ZrTa3Nb4 (P4/mmm); DFT (PBEsol); lowest q = 0 optical phonon frequency ν_opt (minus sign if imaginary): 88.19 1/cm; ρ_ph(300 K) in the ab plane: 29.75 micro-ohm cm; c-axis electron-phonon resistivity at 300 K: 31.45 micro-ohm cm; λ_ep: 1.616; 300 K electron mean free path: 1.680 nm
Sc3InN4 (Pmmm), -1.2% equibiaxial strain in (010); DFT (PBEsol); lowest q = 0 optical phonon frequency ν_opt (minus sign if imaginary): 136.8 1/cm
ZrRuRhZn (Pmmm); DFT (PBEsol); lowest q = 0 optical phonon frequency ν_opt (minus sign if imaginary): 124.6 1/cm; λ_ep: 0.405; 300 K electron mean free path: 8.083 nm
Cs2Ga2As2O (C2/m), [100], [010] shear strain component = +2.25%; HSE06 hybrid DFT; lowest q = 0 optical phonon frequency ν_opt (minus sign if imaginary): 46.29 1/cm
zirconium titanate (C2), -3% equibiaxial strain in (001); DFT (PBEsol); lowest q = 0 optical phonon frequency ν_opt (minus sign if imaginary): 61.93 1/cm
Hg4Se3Te (R3m), on the lattice of Cd4Se3Te; r2SCAN meta-GGA; lowest q = 0 optical phonon frequency ν_opt (minus sign if imaginary): 14.22 1/cm
Ge4SF6 (R3), at a pressure of 3 GPa; r2SCAN+D3(BJ); lowest q = 0 optical phonon frequency ν_opt (minus sign if imaginary): 73.03 1/cm
RbKNaAs (P63mc), lattice parameters set to RbKNaSb values; PET-OMAD-S (machine-learned potential); lowest q = 0 optical phonon frequency ν_opt (minus sign if imaginary): 40.83 1/cm
Y2Cu2Te (P-6m2); MACE-MPA-0 (machine-learned potential); lowest q = 0 optical phonon frequency ν_opt (minus sign if imaginary): 79.11 1/cm
IrRhCdGa (F-43m); HSE06 hybrid DFT; lowest q = 0 optical phonon frequency ν_opt (minus sign if imaginary): 150.2 1/cm
Pb2CdSnSe4 (R-3m); PET-OMat-S (machine-learned potential); lowest q = 0 optical phonon frequency ν_opt (minus sign if imaginary): 31.92 1/cm
NaAg4Br5 (I4/mmm), -1.6% equibiaxial strain in (001); GFN1-xTB (tight binding); lowest q = 0 optical phonon frequency ν_opt (minus sign if imaginary): 17.55 1/cm
KNa2VO4 (I-42m), at 5 GPa; PET-MAD-S 1.6 (machine-learned potential); lowest q = 0 optical phonon frequency ν_opt (minus sign if imaginary): 148.4 1/cm
BaLa2O2 (I4/mmm); DFT (PBEsol); lowest q = 0 optical phonon frequency ν_opt (minus sign if imaginary): 20.16 1/cm
Nb4N5 (I4/m), -1.6% equibiaxial strain in (001); r2SCAN meta-GGA; lowest q = 0 optical phonon frequency ν_opt (minus sign if imaginary): 149.9 1/cm
Sc6SiGeC2 (Fm-3m); HSE03; lowest q = 0 optical phonon frequency ν_opt (minus sign if imaginary): 86.34 1/cm